DFT results

compound	symmetry	system	functional	remark	result
polar orthorhombic Hf0.5Zr0.5O2 (space group Pca2₁)	-	(011)-oriented film at +2% biaxial strain, single Hf16Zr16O64 special quasirandom structure	DFT-PBEsol	not checked against measurements	lattice parameter a 5.347 Å; b-axis lattice constant 5.039 Å; unit-cell dimension along the c axis 5.074 Å
amorphous InGaZnO_x (In/Ga/Zn molar ratio 3/1/2)	-	O atom (bonded to 3 In; 3.98 Å from the defect) at interstitial H (charge -1; as a hydroxyl; nearest metals In at 2.7 Å, In at 2.8 Å, In at 2.8 Å, Ga at 2.9 Å and Zn at 3.3 Å)	DFT (r2SCAN)	such values missed their lab check; a learned potential made the glass; it may ionize in a larger cell; metals trap two of the electrons, and in HSE06 such forms are almost never as stable as charge +1	NQCC C_Q for ¹⁷O 4.36 MHz; asymmetry parameter of the nuclear quadrupole interaction 0.14
wurtzite GaN	P63mc	vacancy of N, charge +3, atom: N with 4 Ga at 1.87 to 1.99 Å, 3.2 Å from the defect	r2SCAN ΔSCF	such values missed their lab check	N 1s core-electron binding energy shift (ΔCEBE) relative to the pristine lattice 1.36 eV; initial-state contribution to the N 1s core-level shift relative to the perfect crystal 1.44 eV; final-state contribution to the N 1s core-level shift relative to the perfect crystal -0.08 eV
gas-phase formation of Ti(SiHCl2)Br3 and HBr from TiBr4 and SiH2Cl2 by silylation	-	-	ωB97M-V//ωB97X-D3(BJ)	not checked against measurements	enthalpy barrier at 298 K with respect to the free reactants on the singlet potential energy surface 192.2 kJ/mol
scission of the germanium–oxygen bond in Ge(OH)3-OSi(OH)3 (a molecular model for the oxide of SiGe) by H3PO4 in water	-	3 additional explicit water molecules, 1 M etchant, associative mechanism	ωB97M-V/SMD//B3LYP-D4	this method missed its lab check	effective activation Gibbs energy at 25 °C (maximum rise above the lowest preceding minimum, reactants included) 40.9 kJ/mol; decadic logarithm of the Eyring–Polanyi rate per bond in s⁻¹ at 25 °C with etchant at 1 mol dm⁻³ 5.6; log10 of the dilute-limit bimolecular TST rate constant per bond in M⁻¹ s⁻¹ at 25 °C 5.6
Hf0.5Zr0.5O2 (polar orthorhombic, No. 29) doped with La and Nb on 12.5% and 12.5% of the cation sites respectively	-	σ = 0, Hf12Zr12La4Nb4O64 SQS (one configuration), homogeneous P reversal through P4_2/nmc	r2SCAN+rVV10	-	average volume per cation in the transition-state structure 35.17 Å^3; calculated band-gap energy (at the transition state) 3.61 eV
amorphous InGaZnO_x (In/Ga/Zn molar ratio 2/1/1)	-	O atom (bonded to 2 In and 2 Zn at 1.95 to 2.17 Å), melt-quench model no. 6, without defects	HSE06 on r2SCAN geometries	such values missed their lab check; a learned potential made the glass	NQCC C_Q for ¹⁷O -2.37 MHz
the gas-phase ion-pair formation e⁻ + MgMe(OH) → MgMe⁺ + OH⁻ + e⁻	-	-	CCSD(T)//ωB97X-D3(BJ)	not checked against measurements	thermochemical reaction threshold ΔE(0 K) 9.64 eV
Al at the Σ3 (111)[1-10] symmetric tilt grain boundary (coherent twin) in fcc Ir	-	substituting for Ir, 3.12 solute atoms per nm²	DFT (r2SCAN)	-	closest Al-Ir approach 2.70 Å; Bader charge on the aluminum solute 2.30 e; additional expansion perpendicular to the boundary plane vs. the clean boundary -0.01 Å
gas-phase ion-pair formation e⁻ + SnEtCl3 → SnEtCl2⁺ + Cl⁻ + e⁻	-	-	ωB97M-V//ωB97X-D3(BJ)	not checked against measurements	thermochemical reaction threshold ΔE(0 K) 7.83 eV
W replacing Si at the coincidence heterointerface of the tetragonal polymorph of WSi2, (110) face, and the N-terminated (111) face of TiN	-	substituting for Si on the interface plane, one antisite atom per 0.71 nm², matched at 4:9 surface cells, rotated by 0.2°, TiN strained by 1.2% and 0.4%	DFT (r2SCAN)	not checked against measurements; an idealized interface, with no sites tried inside the TiN; the antisite atom relaxes over 1 Å off that site	segregation energy E_seg (zero: solute substituting in bulk WSi2, negative: bound) -3.23 eV
θ-CuAl2	I4/mcm	-	DFT-PBEsol	not checked against measurements	total Fermi surface area, summed over both spins 40.6 Å⁻²; average carrier speed at the Fermi level 11.8 ×10⁵ m/s; density of states at the Fermi level 0.329 states/(eV atom)
single tungsten atom on the (111) face of platinum	-	-	r2SCAN+rVV10	the program warned about an electronic state	adatom–Pt bond length (shortest) at the most stable site 2.32 Å; height h at the preferred adsorption site, above the top atom of the clean surface 1.55 Å; Bader charge in the most favourable adsorption site 1.11 e; Hirshfeld spin moment (absolute value) of the adsorbed atom at its global-minimum adsorption site 0.00 Bohr magnetons; E(hcp) − E(fcc) 0.183 eV
Ruddlesden–Popper (RP) compound Sr2HfO4	-	epitaxial (001) film, 0% in-plane biaxial strain, P42/ncm symmetry	DFT (LDA)	not checked against measurements	deformation energy vs. the unstressed lattice 0.0 meV per formula unit; ⟨σ∥⟩ (tension positive) 0.0 GPa
bare Mo(110) versus bare amorphous Al2O3	-	initial uptake of MoCl5 after the inhibitor (dimethylamino)trimethylsilane (100 Pa; a full layer wherever it stays), precursor pressure of 10 Pa	transition-state theory on optB88-vdW//r2SCAN+rVV10 (no better than guessing on published processes)	r2SCAN+rVV10 missed its lab check on sticking probabilities; first steps on ideal surfaces, not a film's selectivity; one patch of a glass that a learned potential made; this approach missed its lab check on selectivity; uptake on Mo(110) may be too high	log10 of the uptake rate on Mo(110) over that on bare Al2O3 (550 °C) 0.3
low-density a-InGaZnO4 (ρ = 4.75 g/cm³)	-	In atom (bonded to 5 O at 2.10 to 2.15 Å), melt-quench model no. 7, without defects	DFT (r2SCAN)	such values missed their lab check, which had only other elements; a learned potential made the glass	¹¹⁵In NMR quadrupolar coupling parameter C_Q 273 MHz; asymmetry parameter of the nuclear quadrupole interaction 0.23
Ag	Fm-3m, #225	isolated 1.85 nm thick (100) slab, 9 monolayers	RPBE on rescaled r2SCAN geometries	-	density of states at the Fermi level 0.287 states/(eV atom)
amorphous InGaZnO_x (In/Ga/Zn molar ratio 4/1/1)	-	In atom (neighbours O at 2.05, 2.12, 2.15, 2.15 and 2.19 Å; nearest metal In at 3.03 Å), melt-quench model no. 4, without defects	r2SCAN ΔSCF	not checked against measurements; a learned potential made the glass	indium 3d core-level binding energy minus its mean value in the film without defects 0.06 eV
a Si dangling bond (backed by two O and one Si) near the interface of SiO2 on Si(110)	-	1.4 Å into the amorphous SiO2 from interface 1, total charge 0, reaction: Si• + H2O → Si-OH + H	r2SCAN+rVV10	one path at one site in one model; the released atom ends up bonded, not free; an end point may not be fully relaxed; more than one step, with one saddle converged; not checked against measurements	Ea,rev 1.05 eV
gas-phase ion-pair formation e⁻ + iPr → CMe2⁺ + H⁻ + e⁻	-	parent molecule: isopropyl radical	B2GP-PLYP-D3(BJ)//ωB97X-D3(BJ)	not checked against measurements	thermochemical reaction threshold ΔE(0 K) 11.35 eV
free-standing α-Al2O3 in the corundum structure (R-3c, (01-12) slab, thickness = 14 cation layers)	-	Miller indices referred to a 4.8 × 4.8 × 13.0 Å cell, clean surface	r2SCAN+rVV10	not checked against measurements	⟨d_bond⟩ in cation layer 1 from the surface (both faces averaged) 1.852 Å; ⟨d_bond⟩ in cation layer 2 from the surface (both faces averaged) 1.910 Å; ⟨d_bond⟩ in cation layer 3 from the surface (both faces averaged) 1.891 Å; ⟨d_bond⟩ in cation layer 4 from the surface (both faces averaged) 1.898 Å; ⟨d_bond⟩ in cation layer 5 from the surface (both faces averaged) 1.900 Å; ⟨d_bond⟩ in cation layer 6 from the surface (both faces averaged) 1.898 Å
gaseous InH3(NHMe2)	-	name: (dimethylamine)trihydridoindium	CCSD(T)//ωB97X-D3(BJ)	not checked against measurements; the ion is at best metastable; a dipole-bound anion wouldn't show in this basis	adiabatic electron affinity (anion is a weakly bound complex of fragments) -0.10 eV
isolated neutral Nb–Sn atom pair	-	lowest-energy electronic state found	scalar-relativistic r2SCAN	-	energy gap between the two lowest electronic configurations found at 0.35 Å 0.42 eV; energy gap between the two lowest electronic configurations found at 0.4 Å 0.53 eV; energy gap between the two lowest electronic configurations found at 0.45 Å 0.42 eV; energy gap between the two lowest electronic configurations found at 0.5 Å 0.13 eV; energy gap between the two lowest electronic configurations found at 0.6 Å 0.77 eV; energy gap between the two lowest electronic configurations found at 0.7 Å 0.18 eV
CH3CCHC(CH3)O adsorbed on the Al/Ni-terminated NiAl(110) surface	-	-	rev-vdW-DF2	-	shortest interfacial C–Al bond, adsorbate C to surface Al 2.02 Å; shortest interfacial C–Ni bond, adsorbate C to surface Ni 1.96 Å; shortest interfacial O–Al bond, adsorbate O to surface Al 1.91 Å; longest intra-adsorbate C-C bond length 1.52 Å; C-O bond length of the adsorbed species 1.48 Å
α-quartz SiO2	P3_221, #154	F_O-v_O complex, charge 0, spin 1/2, about C1 symmetry, nucleus: Si with 3 O at 1.62 to 1.63 Å and 1 Si at 2.40 Å, 2.4 Å from the atom with the most spin	hybrid DFT (HSE06)	-	Voronoi spin population of the atom 0.109 electrons; spin-up minus spin-down s occupation in the atom's PAW sphere 0.026 electrons; atomic p spin population ρp (PAW sphere) 0.030 electrons; d contribution to the site's PAW-sphere spin magnetisation 0.005 electrons
gas-phase reaction Zr(MeCp)2Me(OMe) + HF → Zr(MeCp)2F(OMe) + CH4	-	-	transition-state theory on ωB97M-V//PBE0-D3(BJ)	not checked against measurements; the reactants first form a complex; the barrier from the reactants' complex may be much higher	base-10 logarithm of the per-molecule reaction rate in s⁻¹ at 200 °C and p(co-reactant) = 100 Pa 2.1; base-10 logarithm of the per-molecule reaction rate in s⁻¹ at 300 °C and p(co-reactant) = 100 Pa 2.2; base-10 logarithm of the per-molecule reaction rate in s⁻¹ at 400 °C and p(co-reactant) = 100 Pa 2.2
SiH2(NMe2)2 adsorbed on bare CoSi2(111), ending in a Si-Co-Si trilayer	-	intact molecule, surface coverage 0.91 nm^-2	vdW-DF2	partly dissociated, with a bond stretched by over 18%	closest bonding distance of adsorbate Si to surface Co 2.40 Å
gas-phase dissociative ionization e⁻ + c-C4F7 → C4F6 (SMILES FC1(F)[C]C(F)(F)C1(F)F) + F⁺ + 2 e⁻	-	parent molecule: heptafluorocyclobutyl radical	r2SCAN-D4//ωB97X-D3(BJ)	not checked against measurements	thermochemical reaction threshold ΔE(0 K) 22.71 eV
4H-SiC	-	P_Si-H_i complex, 4H polytype, charge 0, Cs symmetry, local vibrational mode: the 3rd highest of 5	DFT (r2SCAN)	-	harmonic frequency shift on replacing the defect's hydrogen with deuterium -364.2 cm-1; harmonic isotopic frequency ratio ω_H/ωD (D substituted for the H atom of the defect) 1.357
flat-layered hexagonal phase of AlN, with out-of-plane buckling not allowed	-	coherent with the wurtzite (0001) plane under +1% biaxial strain	r2SCAN+rVV10	-	cell volume normalized per cation site 18.46 Å^3; c/a axial ratio 1.384; mean biaxial stress (tension positive) -28.0 GPa
gaseous MoCp(CO)2(NO)	-	name: dicarbonyl(cyclopentadienyl)(nitrosyl)molybdenum	ωB97M-V//ωB97X-D3(BJ)	-	Mo 4d character of the orbital vacated on vertical ionization 62 %; C 2p character of the orbital vacated on vertical ionization 19 %; O 2p character of the orbital vacated on vertical ionization 15 %; rms radius of the orbital vacated by ionization without geometry relaxation 1.8 Å
perovskite-structured CaTiO3	-	Pm phase, (001) thin film with -3% in-plane biaxial strain, axes apc ≤ bpc	PBEsol on r2SCAN+rVV10 geometries	not checked against measurements	mean Born dynamical charge of calcium in the a direction 2.42 e; bb component of the Born effective charge tensor averaged over Ca sites 2.39 e; average Born effective charge of Ca along the c axis 2.55 e; mean Born dynamical charge of titanium in the a direction 6.87 e; bb component of the Born effective charge tensor averaged over Ti sites 6.89 e; average Born effective charge of Ti along the c axis 5.69 e